Task: estimate the MACE-MPA-0 (machine-learned potential) result for Cd2 Mg1 Te6 Zn3 (No. 156).
Answer: bulk modulus 39 GPa

Q: What does PET-MAD-S 1.6 (machine-learned potential) give for Mo5 Pt1 (No. 65)?
A: The bulk modulus is 212 GPa.

Q: What does PET-OMat-S (machine-learned potential) give for Mo2Ni (I4/mcm)?
A: The bulk modulus is 228 GPa.

Task: estimate the PET-OMAD-S (machine-learned potential) result for Ca4 Cd1 S6 Sr1 (No. 12).
Answer: bulk modulus 60 GPa

Q: What does SG4 give for Zr2RuRh (Fm-3m)?
A: The bulk modulus is 189 GPa.

Task: estimate the GGA-PBEsol result for Al1 As2 In3 P1 Sb1 (No. 8).
Answer: bulk modulus 57 GPa

Q: What does HSE give for F6 Mn2 Sr1 (No. 162)?
A: The bulk modulus is 64 GPa.

Q: What does SevenNet-l3i5 (machine-learned potential) give for Ca2 Se5 Si1 (No. 8)?
A: The bulk modulus is 16 GPa.

Task: estimate the MACE-MPA-0 (machine-learned potential) result for Mo1 Nb1 Ta4 (No. 38).
Answer: bulk modulus 209 GPa

Task: estimate the HSE result for Mo1 O3 W1 (No. 161).
Answer: bulk modulus 320 GPa

Q: What does MACE-MPA-0 (machine-learned potential) give for SrCaZn2Si2 (P-3m1)?
A: The bulk modulus is 45 GPa.

Q: What does HSE give for Ag1 Br1 F3 Na3 (No. 221)?
A: The bulk modulus is 36 GPa.

Q: What does GGA-PBEsol give for Br6 Ca1 Cd1 Cs2 (No. 225)?
A: The bulk modulus is 26 GPa.

Q: What does SevenNet-l3i5 (machine-learned potential) give for Sr2Mn2OS2F2 (I4/mmm)?
A: The bulk modulus is 54 GPa.

Task: estimate the PET-OMAD-S (machine-learned potential) result for Cd1 Mg1 S3 Te1 Zn2 (No. 8).
Answer: bulk modulus 58 GPa

Q: What does SevenNet-0 (machine-learned potential) give for Ir1 Li2 Sb1 (No. 216)?
A: The bulk modulus is 98 GPa.